Calculated properties

1. hexagonal intermetallic BaPtZn (P63/mmc), uniaxially strained by +2% along [11-20]: PET-OMat-S (machine-learned potential) atomic volume 27.0 Å3/atom
2. tetragonal intermetallic Zr3AuZn2 (P4mm): DFT (r2SCAN) atomic volume 19.1 Å3/atom
3. tetragonal InB3P4 (P-4m2): GFN1-xTB (tight binding) (remark: without LO-TO splitting) top zone-centre optical mode 707 cm-1
4. trigonal intermetallic RhPd (P-3m1): MACE-MPA-0 (machine-learned potential) atomic volume 14.8 Å3/atom
5. Sc2IrAg (P4/mmm): DFT-PBEsol (remark: without LO-TO splitting) top zone-centre optical mode 268 cm-1
6. Hg6SeS5 (P1): r²SCAN+D3(BJ) mean separation ⟨d⟩ between sulfur and its 2 closest neighbors 2.384 Å
7. rhombohedral yttrium indium sulfide (Y3InS6) (R3): hybrid DFT (HSE06) E_form -1.87 eV/atom
8. rhombohedral ordered Cd0.4Zn0.6Se0.6Te0.4 (R3m), ε_biax = +1% in the (11-20) plane, all other strains zero: PET-OMat-S (machine-learned potential) (remark: without LO-TO splitting) top zone-centre optical mode 211 cm-1
9. tetragonal intermetallic NiPtAl2 (I-4m2), in the NiCuAl2 lattice: r²SCAN+rVV10 D(E) averaged from about 0.2 eV below to about 0.2 eV above E_F 0.230 states/eV per atom, Fermi-surface average of v_F 8.109 10⁵ m/s, maximum local spin moment 0.000 Bohr magnetons
10. Be3ZnS3Se (P3m1): hybrid DFT (HSE06) calculated band-gap energy 4.07 eV
11. BaPbTe2 (R-3m): MS1 E_form -1.12 eV/atom
12. Na2LaBiSe4 (P2/m): SOGGA11 E_form -1.16 eV/atom
13. rhombohedral indium tungsten oxide (In6WO12) (R-3), ε_biax = +3% in the (0001) plane, all other strains zero: DFT-PBEsol (remark: without LO-TO splitting) top zone-centre optical mode 767 cm-1
14. monoclinic LaPbS2Cl (P21/m): HSE12 calculated band-gap energy 2.66 eV
15. monoclinic Ag2SiSe3 (P21/c): DFT (r2SCAN) minimum optical phonon frequency ω_min at the Γ point (imaginary modes negative) 27.37 cm-1
16. hexagonal yttrium copper silicide (YCu2Si) (P63/mmc): r²SCAN+SOC E_form -0.48 eV/atom